Computed values

Compound	Symmetry	Theory	Remark	Enthalpy of formation [eV atom⁻¹]
MnNi₆Al	P4/mmm	PET-OMat-S (machine-learned potential)	-	-0.28
MnFePt6	Fm-3m	PBEsol	not the ground state	-0.26
Pb2SnHfO6	P4mm	PBEsol	-	-2.02
Mo3ReTe8	Pmm2	r2SCAN+rVV10	-	-0.19